## In1 Ni6 Ta1 [P4/mmm], neutral V_Ni (next to 8 Ni and 4 Ta), 32-atom supercell, referenced to the pure elements
PET-OMat-S (machine-learned potential) results
formation energy: 2.08 eV

## Ge1 Sc3 Te2 [C2/c]
PET-OMat-S (machine-learned potential) results
remark: without LO-TO splitting
highest optical phonon frequency at Γ: 226 cm^-1